First-principles data

formula & case & functional & remark & result \\
\hline
otherwise H-covered Si(110) & reaction SiH3CH3(g) → SiH3* + CH3* (dissociative adsorption) at two top atoms that surface each other across a trough (bare Si and bare Si), 1.25 nm² cell & rev-vdW-DF2//r2SCAN+rVV10 & r2SCAN+rVV10 missed its lab check on barriers & activation energy from the adsorbed state 0.50 eV; transition-state energy relative to the separated reactants 0.25 eV; reverse barrier height Eb,rev 2.46 eV; max(Ej − Ei) over all states i and later states j of the reaction path 0.50 eV \\
bare Ru(0001) & reaction thiophene → C4H3S* + H* (by C-H scission), 1.01 nm² cell & RPBE//r2SCAN+rVV10 & r2SCAN+rVV10 missed its lab check on barriers & activation barrier from the adsorbed state 0.90 eV; transition-state energy relative to the separated reactants -0.14 eV \\